First-principles data

potassium nitrate-III | r2SCAN | average net Bader charge per K atom: 0.90 e | average net Bader charge per N atom: 0.88 e | average net Bader charge per O atom: -0.59 e
F6H2Mn (No. 15) | r2SCAN+U+rVV10 | average net Bader charge per Mn atom: 2.23 e | average net Bader charge per H atom: 0.76 e | average net Bader charge per F atom: -0.63 e
Nb21S8 (No. 87) | r2SCAN | average net Bader charge per Nb atom: 0.55 e | average net Bader charge per S atom: -1.44 e
Ga3MgNi4Y2 (No. 115) | r2SCAN | average net Bader charge per Y atom: 1.73 e | average net Bader charge per Mg atom: 1.51 e | average net Bader charge per Ni atom: -0.95 e | average net Bader charge per Ga atom: -0.39 e